{"formula": "beta-silicon nitride", "sg": "P63/m", "case": "O_{N}–Ge_{Si}, charge 0, spin 1/2, on the N site with 3 Si at a mean 1.73 Å, about Cs symmetry, nucleus: N with 2 Si at 1.72 Å and 1 Ge at 1.86 Å, 1.86 Å from the atom with the most spin, mean of 2 alike", "xc": "r2SCAN on HSE06 geometries", "remark": "this charge is never the stable one; in a test radical the isotropic part was over 25% off the all-electron value", "isotropic ¹⁴N hyperfine coupling a [MHz]": 15.8, "axial ¹⁴N hyperfine coupling b (A∥ = a + 2b) [MHz]": 4.61}
{"formula": "2H-aluminum nitride", "case": "H_{i}–C_{N}, charge +1, spin 1/2, about Cs symmetry, nucleus: N with 4 Al at 1.84 to 1.92 Å, 3.18 Å from the atom with the most spin", "xc": "r2SCAN on HSE06 geometries", "remark": "in a test radical the isotropic part was over 25% off the all-electron value", "isotropic ¹⁴N hyperfine coupling a [MHz]": 3.96, "axial ¹⁴N hyperfine coupling b (A∥ = a + 2b) [MHz]": 2.87}
{"formula": "wurtzite gallium nitride", "case": "V_{Ga}–Mg_{Ga}, charge -1, spin 3/2, about C1 symmetry, nucleus: N with 3 Ga at 1.93 Å, 3.51 Å from the atom with the most spin", "xc": "PBEsol on HSE06 geometries", "isotropic ¹⁴N hyperfine coupling a [MHz]": 7.94, "axial ¹⁴N hyperfine coupling b (A∥ = a + 2b) [MHz]": 9.30, "quadrupole coupling eQVzz/h of ¹⁴N [MHz]": 2.23, "net spin on the atom (in its Voronoi cell) [electrons]": 0.623}
{"formula": "Si2N2O (disilicon dinitride oxide)", "sg": "Cmc21", "case": "point defect V_{O}, charge -1, spin 1/2, about C1 symmetry, nucleus: N with 3 Si at 1.71 to 1.84 Å, 1.84 Å from the atom with the most spin", "xc": "PBEsol on HSE06 geometries", "isotropic ¹⁴N hyperfine coupling a [MHz]": 29.3, "axial ¹⁴N hyperfine coupling b (A∥ = a + 2b) [MHz]": 1.11, "quadrupole coupling eQVzz/h of ¹⁴N [MHz]": -2.14, "net spin on the atom (in its Voronoi cell) [electrons]": 0.040}
{"formula": "BN", "sg": "F-43m", "case": "interstitial N, charge 0, spin 1/2, about D2 symmetry, nucleus: N with 1 N at 1.27 Å and 2 B at 1.44 Å, part of the defect and with the most spin, mean of 2 alike", "xc": "hybrid DFT (HSE06)", "isotropic ¹⁴N hyperfine coupling a [MHz]": 12.2, "axial ¹⁴N hyperfine coupling b (A∥ = a + 2b) [MHz]": 23.5, "quadrupole coupling eQVzz/h of ¹⁴N [MHz]": -4.24, "field-gradient asymmetry η": 0.52, "net spin on the atom (in its Voronoi cell) [electrons]": 0.372, "net s spin on the atom (in its PAW sphere) [electrons]": 0.009}